crystal & space group & system & functional & remark & result \\
\hline
Cd3Se2Te & P3m1 & -1.5% biaxial strain in the (0001) plane & SevenNet-0 (machine-learned potential) & - & E_strain 2.634 meV per atom; average in-plane normal stress (+ tensile, − compressive) -0.894 GPa \\
CrY₂N & R3̄m & - & SevenNet-l3i5 (machine-learned potential) & - & E_f -0.41 eV/atom \\
FeCoNiPt & Pmmm & - & r2SCAN & - & electronic density of states near the Fermi level (within about 0.4 eV) 0.560 states/eV per atom; spin polarization ratio near the Fermi energy -49.57 %; highest zone-center phonon frequency of the computed cell 272.8 cm⁻¹; highest spin magnetic moment among all atomic sites 3.221 μB; FeCoNi₂–FeCoPt₂ mixing energy (P4/mmm endmembers as reference) -23.00 meV per atom \\
Be2Zn3CdSe2S2Te2 & P1 & - & r2SCAN & - & volume 22.3 A^3/atom \\
hafnium(IV) silicate & P4/nbm & - & PBEsol & - & lowest zone-center optical phonon frequency (negative if imaginary) 124.9 cm⁻¹ \\
TiCs₂Br₅I & I4mm & biaxial ε∥ = +1%, (110) plane & PBEsol & - & volume 35.1 A^3/atom \\
CdBeO₂ & I4̄2d & at 6 gigapascals & r2SCAN & - & theoretical VBM–CBM gap 2.03 eV \\
InNb₄SiC₂ & P6̄m2 & - & MACE-MPA-0 (machine-learned potential) & without LO-TO splitting & highest Γ-point phonon frequency 508 cm⁻¹ \\
SnAg₂Cl₆ & R3̄ & - & PBEsol & - & K0 9 GPa \\
Al₂In₂PAs₃ & Cm & - & PBEsol & - & volume 24.7 A^3/atom \\
RhCu5 & R32 & - & r2SCAN & - & E_f 0.03 eV/atom \\
CdB₂SiO₆ & R3̄ & - & GAM & - & hole effective mass (harmonic mean over directions) 1.868 m₀ \\